Crystal; Space group; System; Theory; Remark; IP [eV]; experiment
TiSiC2(11-20) surface; P3m1, trigonal; 6.5-Å-thick slab; DFT (PBEsol); -; 4.3; -
rocksalt BaS(110) surface; Fm-3m, cubic; 15.7-Å-thick slab; revPBE+D3; -; 3.1; BaS (cubic, Fm-3m): ionisation energy = 4.9 eV (298 K, photoelectric threshold)
GaAlNAs(11-20) surface; R3m, rhombohedral; 7.2-Å-thick slab; DFT (PBEsol); -; 5.1; -
Ge3STe2(010) surface; Cm, monoclinic; 6.1-Å-thick slab; HSE06@PBE; -; 4.9; -
GaBAs2; R3m; (11-20) surface, 3.7 Å film; HSE06@PBE; -; 5.8; -
ZrSiC2; R3m; (11-20) surface, 8.2 Å film; DFT-LDA; -; 4.0; -
GeCrTe3; R-3, rhombohedral; ultrathin sheet, 1 ML; rev-vdW-DF2; -; 5.1; -
Na4MgTe2Cl2(100) surface; I4/mmm, tetragonal; 8.8-Å-thick slab; DFT (PBE); -; 4.3; -
rhombohedral BiAlO3(11-20) surface; -; 8.0-Å-thick slab; r2SCAN meta-GGA; -; 5.9; -
Ga3PAsSb(11-20) surface; P3m1, trigonal; 4.1-Å-thick slab; BLYP; -; 4.7; -
ordered Si0.5Ge0.5O2(100) surface; Cmmm, orthorhombic; 6.1-Å-thick slab; HSE06@PBE; -; 9.6; -
TiSnS4(110) surface; Imma, orthorhombic; 10.2-Å-thick slab; r2SCAN meta-GGA; -; 6.5; -
ordered HgS0.5Se0.5(11-20) surface; P3m1, trigonal; 4.3-Å-thick slab; DFT (PBE); -; 5.6; -
GaAlPSb; R3m; (11-20) surface, 4.1 Å film; PBE+D3; -; 5.4; -
SrAl2Si2(11-20) surface; P-3m1, trigonal; 8.4-Å-thick slab; DFT (PBEsol); -; 3.7; -
diamond-cubic Ge; Fd-3m; (111) surface, 13.3 Å film, hydrogen-capped; HSE03; -; 4.7; -
Al5GaSe6; -; ultrathin sheet; HSE03; doubtful; 6.2; -
monoclinic NaOH(010) surface; -; 5.1-Å-thick slab; DFT (PBEsol); -; 4.2; -
zinc-blende GaSb; F-43m; (110) surface, 6.6 Å film; HSE03; -; 4.9; ionisation energy = 4.76 eV (single crystal, (110) face, photoelectric threshold)
Sc2AlN3; C2/c; (010) surface, 9.3 Å film; vdW-DF-cx; -; 4.0; -
monoclinic Ga2S3(010) surface; Cc, monoclinic; 6.4-Å-thick slab; DFT (PBE); -; 5.8; -
C(110) surface; Fd-3m, cubic; H-terminated 10.1 Å slab; revPBE+D3(BJ); -; 3.0; -
Sn2GeSeTe2(11-20) surface; P3m1, trigonal; 8.5-Å-thick slab; HSE06@PBE; -; 5.0; -
B1 RbF(001) surface; -; 14.4-Å-thick slab; HSE06@PBE; -; 7.5; -
GaBSb2(11-20) surface; R3m, rhombohedral; 4.0-Å-thick slab; r2SCAN meta-GGA; -; 5.2; -
NaCl-type NaI(001) surface; -; 12.8-Å-thick slab; DFT (PBEsol); -; 6.0; NaI (Fm-3m): ionisation energy = 7.3 eV (photoemission threshold)
ordered Mg0.25Cd0.75Te(11-20) surface; R3m, rhombohedral; 9.2-Å-thick slab; DFT (PBEsol); -; 5.4; -
Sb2Te3; R-3m; sheet, 2 layers; DFT-LDA; -; 4.9; -
SnMgO2(010) surface; P21/m, monoclinic; 3.5-Å-thick slab; PBE+D3(BJ); -; 4.7; -
RuTeSe(010) surface; Pmn21, orthorhombic; 18.5-Å-thick slab; DFT (PBEsol); -; 4.6; -
Ba2AgAuBi2; P-6m2; (11-20) surface, 10.0 Å film; DFT (PBEsol); -; 3.2; -
HfGeO4(100) surface; Cmmm, orthorhombic; 6.6-Å-thick slab; r2SCAN meta-GGA; -; 8.4; -